{"compound": "Ta₃N₅ in non-crystalline form", "system": "one Ar atom", "method": "r2SCAN+rVV10", "remark": "not checked against measurements; a learned potential made the glass; in some cells a lower path may be missing, or what the saddle joins is unconfirmed, or the barrier is only a lower bound for its path, or counted from a lower form of the glass", "barrier to diffusion (highest point of the easiest path through the glass, relative to the lowest site, median over 5 cells) [eV]": 4.73, "barrier to diffusion with zero-point energy (highest point of the easiest path through the glass, relative to the lowest site, median over 5 cells) [eV]": 4.74}
{"compound": "TiSi₂O₆ in non-crystalline form", "system": "one Ar atom, at one cell's bottleneck, in a ring of 3 Ti, 4 Si and 7 O atoms, centred 2.19 Å from the nearest atom of the undisturbed glass, closest contact Ar to O 2.59 Å", "method": "r2SCAN+rVV10", "remark": "not checked against measurements; a learned potential made the glass; counted from a lower form of the glass", "barrier to diffusion (highest point of the easiest path through the glass, relative to the lowest site) [eV]": 1.49}